First-principles data

## the reaction Si3H8* → SiH3SiH2SiH2* + H* on Si-terminated PtSi(011) (axes b < a < c) precovered with 6.3 Cl per nm², 1.58 nm² cell
RPBE//rev-vdW-DF2 results
remark: the surface itself rearranges; the reactant is unbound in this method, so this means little
forward activation barrier from the adsorbed reactant: 1.73 eV

## (001) facet of SnF4, ligand transfer F* + GeCl4 → Cl* + GeFCl3, which hands Cl to a top Sn atom (originally bonded to 6 F), in-plane supercell area: 1.65 nm2
ωB97M-V//r²SCAN+rVV10 results
remark: not checked against measurements
adsorption energy before reaction (negative if bound): -0.40 eV
net reaction energy including product desorption, relative to the separated reactants: -0.26 eV
reaction energy before product desorption, relative to the separated reactants: -0.79 eV
desorption energy of the product molecule: 0.53 eV

## MoCl5 adsorbed on Si(110), with one H on each top Si atom, coverage 0.80 per nm², intact
r²SCAN+rVV10 results
remark: the gap nearly closes, so it's sensitive to the cell and method
E_ads,nl (nonlocal dispersion part of the adsorption energy): -0.34 eV
change in zero-point energy upon adsorption: 0.01 eV
highest harmonic wavenumber of the adsorbate: 457 cm-1

## zinc-blende GaP [F-43m], O on P's site next to interstitial H, charge +1, spin 1/2, about Cs symmetry, nucleus: P with 4 Ga at 2.35 to 2.36 Å, 5.82 Å from the atom with the most spin, mean of 2 alike
DD-PBE0 on HSE06 geometries results
remark: this charge is never the stable one
spin density integrated over the atom's Voronoi cell: 0.017 electrons

## Al(CH3)2Cl* → Al(CH3)2* + Cl* elementary reaction on Al-terminated Al3Ta ((110) facet) with an Cl precoverage of 8.6 per nm², periodic surface cell of 1.4 square nanometres
r²SCAN+rVV10//rev-vdW-DF2 results
remark: the same calculation in rev-vdW-DF2 missed its lab check on clean surfaces' barriers; the surface itself rearranges; an adsorbed state may be short-lived; the layer has a lower arrangement that the search missed; the layer rearranges into a higher form than its reference, and a lower one may exist; may include a further rebuilding of the surface; the reactant is unbound in this method, so this means little
forward activation barrier from the adsorbed reactant: 1.31 eV

## transition state of the gas-phase protolysis Rh(C2H4)2(acac) + HBr → Rh(C2H4)2Br + Hacac, singlet path; Hacac: acetylacetone (enol), acac: acetylacetonate
ωB97X-D3(BJ) results
bond-forming H···O distance: 1.19 Å
H–O Mayer bond order (forming bond): 0.42

## wurtzite-structured AlN(0001) thin film with ruthenium (0001) top and bottom electrodes shorted together, 8 cation planes thick, hcp Ru strained to fit the film, abrupt single-domain model, with 1/3 H added for each outermost cation at its top interface, polarized away from the top interface
TASK on r²SCAN+rVV10 geometries results
remark: not checked against measurements; sensitive to the k-mesh; sensitive to the k-mesh in the reference capacitor
top-interface CBO shift from the stoichiometric-interface value: 0.08 eV

## the aqueous cleavage of the In-O bond of In(OH)2(H2O)-OSn(OH)3 (a cluster model of an oxide of In, Ga, Zn or Sn, such as IGZO or ITO) by HF2⁻, 3 further explicit waters, etchant at 1 mol/L, a path on which the metal first binds the new group
B3LYP-D4/C-PCM results
remark: this method missed its lab check; the metal has fewer neighbors than in many solids, so may react far more easily than its film; the metal may hold too few waters; ωB97M-V's barriers on metals are below measured ones; forms with a further bridge, which can be much lower, were left out
increase in Gibbs energy at 25 °C across the pair of points setting the barrier in ωB97M-V: 53.5 kJ mol⁻¹

## V_C near the SiO2/4H-SiC(1-100) interface, 2.1 Å past interface 2 into 4H-SiC, position bonded to 4 silicon atoms
HISS results
remark: one site in one model; shallow levels aren't counted; the defect moves or rebonds away from this site
stable charge state in the p-type limit (EF at the top of the 4H-SiC valence band): 2 e
stable charge state for EF at the 4H-SiC conduction band minimum: -2 e

## interstitial Ti in amorphous Si3N4, net charge 0, mean of per-cell minimum-energy sites
r2SCAN results
remark: not checked against measurements; a learned potential made the glass; the guest binds to a flaw of the glass in some cells; the glass settled further in some cells
solution energy with respect to elemental bulk Ti: -0.20 eV
solution energy relative to an isolated Ti atom: -4.85 eV

## wurtzite zinc oxide, defect pair of an Al substitutional on Zn and a Cu substitutional on Zn, charge 0, C1 symmetry, local vibrational mode: the highest of 7, mainly a stretch of O-Al
r2SCAN results
remark: its lab check passed, but had no case like this; the structure may be metastable in r2SCAN
vibrational frequency in the harmonic approximation: 759 cm-1
harmonic wavenumber after ¹⁶O → ¹⁸O isotopic substitution of one oxygen atom 1.75 Å from the defect's aluminum: 734 cm-1

## t-phase Hf0.5Zr0.5O2 (P42/nmc) doped with 12.5% Ta (cation-site basis) and 6.25% N (anion-site basis), zero stress, one Hf14Zr14Ta4O60N4 special quasirandom structure (SQS)
HSE06 results
remark: the same calculation in r2SCAN+rVV10 missed its lab check; the tetragonal cell is distorted, and is tetragonal only on average
one third of the trace of the static dielectric tensor at fixed strain: 50.8
smallest principal value of εr^S (static): 19.4
median principal value of the static relative permittivity tensor, constant strain: 57.3
largest principal static dielectric constant at fixed strain: 75.8